| compound | system | functional | remark | ¹⁷O NMR quadrupolar coupling parameter C_Q [MHz] |
|---|---|---|---|---|
| InGaZnO4 in the amorphous phase | O atom (bonded to 1 In, 1 Ga and 1 Zn; 2.69 Å from the defect) at interstitial H (charge +1; as a hydroxyl; nearest metals Ga at 2.6 Å, In at 2.6 Å, Zn at 2.6 Å, Zn at 2.9 Å and Ga at 3.2 Å) | HSE06 on r2SCAN geometries | such values missed their lab check; a learned potential made the glass; includes a lasting rearrangement of the glass; the sign means little, as η is near 1 | 4.78 |